Calculated properties

Task: estimate the DFT (r2SCAN) result for Fe solute atom at the [1-10]-axis Σ11 symmetric tilt CSL boundary on the (113) plane of fcc Cu (1 solute atom per 0.85 nm²) (remark: only its sign was checked against measurements).
Answer: change in Griffith work of interfacial separation per solute atom (Rice-Wang, negative if embrittling), solute at the energetically preferred site on either fracture surface -0.04 eV and solute-induced change in work of separation, with the solute at its most stable site on either fracture surface -0.01 J/m^2

Task: estimate the r²SCAN on r²SCAN+rVV10 geometries result for a surface Rh atom (bonded to 9 Rh, and to S of the adsorbate; 0.1 Å above the adsorbate-free surface's top heavy atom; one of 2 alike) beside intact adsorbed MeSH on bare Rh(111) (coverage 1.01 per nm²) (remark: at best metastable, as a reacted form is lower).
Answer: Rh Bader charge (ground state) -0.01 e and Bader atomic charge q(Rh) in the core-hole final state, hole charge counted -0.11 e

Task: estimate the hybrid DFT (HSE06) result for the Mn_Ga–In_Ga complex in GaN (charge -1, spin 5/2, about Cs symmetry, nucleus: Ga with 4 N at 1.90 to 1.96 Å, 3.16 Å from the atom with the most spin, mean of 2 alike) (remark: the isotropic part lacks core polarization).
Answer: isotropic hyperfine parameter a(⁶⁹Ga) 7.99 MHz and ⁶⁹Ga anisotropic hyperfine parameter b (A∥ = a + 2b) 0.56 MHz

Q: What does HISS give for Al on Hf's site next to Al on Hf's site in monoclinic HfO2 (space group P21/c) (net spin 1 μB at charge -1 and 0 μB at charge -2, in a metastable form at charge -1) (remark: one charge is never the lowest (negative U); the host also self-traps holes; from an extrapolated curve; such barriers missed their lab check, and real ones can be far lower)?
A: The classical barrier for hole capture at charge state -2 (configuration-coordinate diagram) is 0.02 eV.

Task: estimate the rev-vdW-DF2//r²SCAN+rVV10 result for the reaction Hf* + 4 F* + Ga(NMe2)3(g) → Hf vacancy + HfF3(NMe2)(g) + GaF(NMe2)2(g) at a top Hf atom (originally bonded to 6 F) on amorphous HfOF2 (1.39 nm² cell) (remark: r2SCAN+rVV10 missed its lab check on which materials etch; one site of one small amorphous model).
Answer: overall reaction energy, normalised to the number of atoms removed 2.62 eV

Task: estimate the harmonic transition-state theory on RPBE//rev-vdW-DF2 result for the reaction MoH2Cp2* → MoH2(cyclo[CCHCHCHCH])(Cp)* + H* on Si-terminated tetragonal MoSi2(112) precovered with 4.8 CH3 per nm² (supercell area of 1.65 nm²) (remark: may be too fast, as any rise to the separated fragments isn't counted).
Answer: log10 of the reactive uptake coefficient at 300 °C, excluding site blocking by the layer -36.9

Q: What does DFT (r2SCAN) give for InP (F-43m) with B on 3.12% of the In sites (6.1×10²⁰ cm⁻³) (periodic array of neutral dopants, at the undoped r2SCAN+rVV10 lattice) (remark: not checked against measurements)?
A: The direction-averaged linear strain of the lattice at zero stress is -0.715 %, the linear lattice dilation per unit dopant density is -11.66 Å3 and the calculated change in E_g due only to the lattice strain from the dopants is 0.125 eV.

Q: What does HSE06 on r²SCAN geometries give for an O atom (bonded to 4 Zn at 1.96 to 2.00 Å) in amorphous oxide of Ga and Zn in the atomic ratio 1:2 (melt-quench model no. 4, without defects) (remark: such values missed their lab check; a learned potential made the glass)?
A: The nuclear quadrupole coupling constant C_Q of ¹⁷O is 2.22 MHz.